HISS gives a Ga vacancy with added 3 H near the interface of amorphous SiO2 on amorphous InGaZnO4 (2.6 Å into the amorphous InGaZnO4 from interface 1) (remark: one site in one model; the glass itself may hold the carrier; the passivant doesn't stay bonded at the defect; includes a wider rearrangement of the stack; an unsure charge correction; the same calculation in HSE06 missed its lab check) a transition level above valence band of amorphous InGaZnO4 (+6/+5) of 0.48 eV.
HISS gives C_O-H complex near the a-HfO2/a-InGaZnO4 interface (6.7 Å into the amorphous InGaZnO4 from interface 1) (remark: one site in one model; a metastable level in HSE06; the glass itself may hold the carrier; the passivant doesn't stay bonded at the defect; includes a wider rearrangement of the stack; the same calculation in HSE06 missed its lab check) a transition level above valence band of amorphous InGaZnO4 (+2/+1) of 3.09 eV and a transition level above valence band of amorphous InGaZnO4 (+1/0) of 2.85 eV.
HISS gives O interstitial near the amorphous Al2O3/amorphous InGaZnO4 interface (0.9 Å into the amorphous Al2O3 from interface 2, bonded to 2 O at charge +2, bonded to 3 Al at charge -2) (remark: one site in one model; a metastable level in HSE06; the same calculation in HSE06 missed its lab check) a transition level above valence band of amorphous InGaZnO4 (-1/-2) of 2.38 eV.